## molybdenum dinitride (space group P6_3/mmc)
DFT-r2SCAN results
static dielectric constant: 15.9

## rubidium tetrathiophosphate (space group Pnma)
r²SCAN+rVV10 results
isochoric specific heat at 298 K: 0.434 J/(g K)

## melilite-type strontium zinc silicate, at a temperature of 600 K
DFT-r2SCAN results
frequency below which heat is carried in 100 nm grains (50%): 56 cm-1
frequency below which heat is carried in 100 nm grains (90%): 267 cm-1

## AgZnF3 (space group R-3c), holes
HSE06 + SOC results
remark: The holes are so heavy that they may hop rather than move in bands, which the calculation assumes
highest power factor over relaxation time (300 K): 18 ×10¹⁰ W/(m K² s)
highest power factor over relaxation time (600 K): 16 ×10¹⁰ W/(m K² s)
highest power factor over relaxation time (900 K): 14 ×10¹⁰ W/(m K² s)